Calculated properties

- SiO2(101) (α-cristobalite, single SiOH: 4.9 nm⁻²), surface O atom (bonded to H and Si, and to Al of the adsorbate; donating an H bond to O; 0.1 Å below the adsorbate-free surface's top heavy atom) beside intact adsorbed AlMeCl2, coverage 0.61 per nm²: r2SCAN ΔSCF on r2SCAN+rVV10 geometries (remark: its lab check passed, but had no case like this) O 1s core-level binding energy (CLBE, from the surface's pre-adsorption vacuum level, aligned to one measured peak) 539.86 eV, ΔBE(O 1s) vs. the substrate peak 1.89 eV, O 1s BE shift from the substrate line (initial-state part only) 1.68 eV, final-state component of the O 1s CLS (referenced to the substrate line) 0.21 eV